Calculated properties

| crystal | space group | system | method | remark | result | experimental value |
|---|---|---|---|---|---|---|
| Nb₂WO₈ | Cm | - | r2SCAN meta-GGA | doubtful: two programs disagree under PBEsol | lattice constant c 3.964 Å | - |
| GaPO₄ | I-4 | uniaxially strained by +1% along [110] | HSE06 hybrid DFT | - | lattice constant c 7.423 Å; density 2.931 g/cm³; mean distance to the nearest neighbour 1.575 Å; shortest distance from Ga to its first shell of neighbours 1.819 Å; longest distance from Ga to its first shell of neighbours 1.819 Å; mean transverse strain -0.161 % | unstrained GaPO4 (trigonal, P3121): density = 3.567 g/cm³ |